First-principles data

hexagonal GaN, interstitial H neighboring substitutional Li on the Ga site (H_i–Li_Ga), net spin 2 μB at charge +1 and 1 μB at charge 0 by DD-r2SCAN → (+1/0) charge transition level above the VBM 0.36 eV, (+1/0) charge transition level below the CBM 3.33 eV
Al(acac)I* → AlI* + acac* on the Al/Ni-terminated NiAl(110) surface, acac: acetylacetonate by RPBE//rev-vdW-DF2 (remark: this method puts whole depositions too far uphill) → ΔE_rxn (species adsorbed separately) 0.94 eV